Computed values

- tetragonal Ta3Nb4Rh (space group P4/mmm, no. 123): r²SCAN B0 201 GPa
- trigonal YbMn2As2 (space group P-3m1, no. 164): r²SCAN B0 62 GPa
- triclinic V5O9 (space group P1, no. 1): r2SCAN+U B0 202 GPa
- TiTaPd4 (space group P4/mmm): r²SCAN B0 201 GPa
- LaZnBiO (space group P4/nmm): r²SCAN B0 61 GPa
- TiMn4Co10Ga5 (space group R-3m): r²SCAN B0 185 GPa
- tetragonal HfPt9Ga2 (space group P4/mmm, no. 123): r²SCAN B0 239 GPa
- hexagonal SrScGa4 (space group P6/mmm, no. 191): r²SCAN B0 63 GPa
- triclinic FeIn2TeSe3 (space group P1, no. 1): r2SCAN+rVV10 B0 33 GPa
- tetragonal FeNi5Cu2 (space group I4/mmm, no. 139): r²SCAN B0 199 GPa
- monoclinic NiP4 (space group C2/m, no. 12): r²SCAN B0 110 GPa
- Y3Fe5O12 (space group Ia-3d): r2SCAN+U B0 165 GPa [observed: bulk modulus = 163.97 GPa (garnet, cubic, 293 K, adiabatic, from single-crystal elastic constants, ultrasonic pulse)]
- In(TeO3)Cl (space group P21/c): r2SCAN+rVV10 B0 46 GPa
- tetragonal SrRu4Sn6 (space group I-42m, no. 121): r²SCAN B0 118 GPa
- tetragonal CuAu4Zn5 (space group P4/mmm, no. 123): r²SCAN B0 135 GPa
- HgBiAs (space group P3m1): r2SCAN+rVV10 B0 30 GPa
- orthorhombic Y2RuRhGa (space group Imm2, no. 44): r²SCAN B0 117 GPa
- La2Pd9Bi (space group P4/mmm): r²SCAN B0 125 GPa
- Ni12IrGe3 (space group P4/mmm): r²SCAN B0 217 GPa
- tetragonal Zr4Ni3Al16 (space group P4/mmm, no. 123): r²SCAN B0 118 GPa
- Y3Mn2C6 (space group P63/m): r²SCAN B0 140 GPa
- rhombohedral calcium ruthenium trioxide (space group R-3, no. 148): r²SCAN B0 147 GPa
- tetragonal Ti4CoPd3 (space group P4/mmm, no. 123): r²SCAN B0 160 GPa
- orthorhombic K(NH3)2NH2 (space group C2221, no. 20): r2SCAN+rVV10 B0 17 GPa
- La3Au2In4 (space group C2/m): r²SCAN B0 66 GPa
- orthorhombic Y5Mg13Cu5 (space group Cmcm, no. 63): r²SCAN B0 53 GPa
- hexagonal Bi2Nb3S6 (space group P63/mcm, no. 193): r²SCAN B0 72 GPa
- monoclinic Ca2MoF8 (space group C2/m, no. 12): r2SCAN+U B0 38 GPa
- orthorhombic antimony selenoiodide (space group Pnma, no. 62): r2SCAN+rVV10 B0 21 GPa
- orthorhombic tungsten trioxide (space group Cmcm, no. 63): r²SCAN B0 158 GPa [observed: WO3 (P21/c): bulk modulus = 27 GPa]
- tetragonal BaIr2As2 (space group I4/mmm, no. 139): r²SCAN B0 96 GPa
- orthorhombic Sc2Pd4GeSi (space group Amm2, no. 38): r²SCAN B0 147 GPa